Simulation summary

Calculations on Tl2MgNiAl10F36 (P-1) with r²SCAN yield a density of 3.94 g/cm^3.
Calculations on OsWRe2O12 (R-3m) with r²SCAN yield a density of 7.36 g/cm^3, an E_hull (compound itself excluded from the hull) of -1 meV atom⁻¹, an E_coh per atom of 5.77 eV per atom and a DOS(E_F) of 0.16 per eV per atom.
With r²SCAN, we obtain for RhIrO4 (P-421m) a density of 9.47 g/cm^3, an E_hull (compound itself excluded from the hull) of -4 meV atom⁻¹, an E_coh per atom of 4.96 eV per atom and a DOS(E_F) of 0.33 per eV per atom.
Calculations on tetragonal V3Ni2Pb2AgO12 (No. 142) with r2SCAN+U yield a density of 6.39 g/cm^3 and an E_hull (compound itself excluded from the hull) of 10 meV atom⁻¹.